Computed values

OH-terminated m-ZrO2(-111) (4.5 bridging OH nm⁻²), surface Zr atom (bonded to 6 O; 1.4 Å below the adsorbate-free surface's top heavy atom) beside intact adsorbed acetic acid, θ = 0.75 nm⁻²
functional: r2SCAN ΔSCF on r2SCAN+rVV10 geometries
remark: its lab check passed, but had no case like this; at best metastable, as a reacted form is lower; a bond of the surface opens; less sure for a transition metal in a compound
core-level Zr 3d5/2 binding-energy shift (relative to the substrate's own line): 0.29 eV
initial-state part of the Zr 3d5/2 shift (relative to the substrate's own line): 0.19 eV
final-state (screening) part of the Zr 3d5/2 shift (relative to the substrate's own line): 0.10 eV